{"formula": "interstitial H near the interface of SiO2 on Si(001) (model 2)", "case": "5.3 Å into the amorphous SiO2 from interface 1, bonded to 1 O at charge +1, bonded to 1 Si at charge -1", "xc": "DFT-HSE06", "remark": "one site in one model; shallow levels aren't counted; its depth differs with its charge", "stable charge with the Fermi level at the VBM of Si [e]": 1, "stable charge with the Fermi level at the CBM of Si [e]": -1}
{"formula": "amorphous In-Ga-Zn-O (In:Ga:Zn = 1:2:1)", "case": "O atom (bonded to 2 In, 1 Ga and 1 Zn; 2.85 Å from the defect) at interstitial H (charge -1; as H on metal; nearest metals Zn at 1.6 Å, In at 2.2 Å, Ga at 2.2 Å, Ga at 3.3 Å and Zn at 3.6 Å)", "xc": "DFT-r2SCAN", "remark": "not checked against measurements; a learned potential made the glass; usually not the lowest form at this charge; includes a lasting rearrangement of the glass; without the cell's charged background, about 0.2 eV higher per unit of positive charge; with the core hole its sign may differ", "initial-state O 1s binding-energy shift (relative to its element's mean in the defect-free film) [eV]": -0.24, "initial-state O 1s binding-energy shift (relative to the same atom without the defect) [eV]": -0.19}
{"formula": "3.12 cat.% Sn-doped tetragonal ZrO2 (P42/nmc) with 3.12% uncompensated O vacancies per O site", "case": "fully relaxed Zr31SnO62 supercell, one special quasi-random structure", "xc": "DFT-PBEsol", "remark": "the same calculation in r2SCAN+rVV10 missed its lab check", "mean static permittivity (at fixed strain)": 49.6, "lowest principal static permittivity (at fixed strain)": 21.3, "middle principal static permittivity (at fixed strain)": 58.8, "highest principal static permittivity (at fixed strain)": 68.7}
{"formula": "polar orthorhombic (Pca21) HfO2 with Ba on 3.12% of the cation sites and compensating vacancies on 1.56% of the O sites", "case": "(001)-oriented film at +2% biaxial strain, single Hf31BaO63 special quasirandom structure, lowest unconstrained polarization-switching path found for 32 formula units", "xc": "HSE06 on r2SCAN+rVV10 geometries", "computed band gap (at the transition state) [eV]": 5.5}
{"formula": "single Cu adatom at a B-type step on Cu(111) with 50% Mg in the edge row, at every other site", "xc": "RPBE", "remark": "the same calculation in r2SCAN+rVV10 missed its lab check on metal adatoms; the adatom is metastable, as it's lower once it enters or rearranges the surface; the added element's arrangement is assumed", "adsorption energy at the step's foot, from the free atom (negative if bound) [eV]": -2.812}
{"formula": "β-gallia", "sg": "C2/m", "case": "V_{O}–V_{O} complex, O sites: CN = 3 to Ga, d_avg = 1.91 Å, and CN = 3 to Ga, d_avg = 1.87 Å, M = 1 μB (q = +3), 0 μB (q = +2), metastable at q = +3", "xc": "HISS", "remark": "one charge is never the lowest (negative U); the pair isn't bound at some charges; such barriers missed their lab check, and real ones can be far lower", "classical capture barrier from the configuration-coordinate curves (electron capture at charge +3) [eV]": 0.87, "Marcus capture barrier (electron capture at charge +3) [eV]": 0.86}
{"formula": "a-InZnO (In:Zn = 5:1)", "case": "In atom (bonded to 5 O; 3.53 Å from the defect) at an O vacancy holding two H (charge +2; as one H on metal and a hydroxyl; the missing O was bonded to 3 In; nearest metals In at 2.1 Å, In at 2.1 Å, In at 2.3 Å, In at 3.4 Å and In at 3.6 Å)", "xc": "HSE06 on r2SCAN geometries", "remark": "such values missed their lab check, which had only other elements; a learned potential made the glass; includes a lasting rearrangement of the glass", "quadrupole coupling C_Q of ¹¹⁵In [MHz]": 91}
{"formula": "(21-30)-oriented 180° domain wall in SiC with the wurtzite structure", "case": "an IDB* broken by a kink at every 2.5 cells, which steps forward by shifting these kinks along, with both directions across the polar axis strained by +2%", "xc": "DFT-PBEsol", "remark": "not checked against measurements", "wall energy [mJ/m²]": 480.6, "barrier for the whole wall to move one step [mJ/m²]": 325.5, "change in polarization across the wall [μC/cm²]": 365.3}
{"formula": "AsH3 on clean Si(100)-p(2×2) with buckled dimers", "case": "coverage 0.85 per nm², reacted: split into AsH2 (on Si) and H (on Si), 1 As-H bond opened", "xc": "rev-vdW-DF2//r2SCAN+rVV10", "remark": "the same calculation in r2SCAN+rVV10 missed its lab check; other products may be lower", "reactive adsorption energy from the gas (negative if exothermic) [eV]": -2.02}
{"formula": "gaseous HfCp2Me2⁺", "case": "doublet, cation of: bis(cyclopentadienyl)dimethylhafnium", "xc": "ωB97X-D3(BJ)", "zero-point energy [eV]": 6.528}
{"formula": "amorphous In-Ga-Zn oxide (In:Ga:Zn = 2:1:3)", "case": "Zn atom (bonded to 5 O; to 4 O without the defect; 2.46 Å from the defect) at interstitial H (charge -1; as a hydroxyl; nearest metals Ga at 2.4 Å, Zn at 2.5 Å, Zn at 2.5 Å, In at 2.5 Å and Zn at 2.6 Å)", "xc": "LAK on r2SCAN geometries", "remark": "such values missed their lab check; a learned potential made the glass; it may ionize in a larger cell; metals trap two of the electrons, and in HSE06 such forms are almost never as stable as charge +1; includes a lasting rearrangement of the glass; the sign means little, as η is near 1", "quadrupole coupling C_Q of ⁶⁷Zn [MHz]": -21.4}
{"formula": "*CH3N → *CH2N + *H on C54-TiSi2(111) (Si-terminated)", "xc": "harmonic transition-state theory on rev-vdW-DF2", "remark": "this method missed its lab check on barriers", "log10 of the forward rate constant in s⁻¹ (200 °C)": 2.2, "log10 of the forward rate constant in s⁻¹ (300 °C)": 4.0, "log10 of the forward rate constant in s⁻¹ (400 °C)": 5.3, "log10 of the backward rate constant in s⁻¹ (300 °C, per site at unit coverages)": 8.7}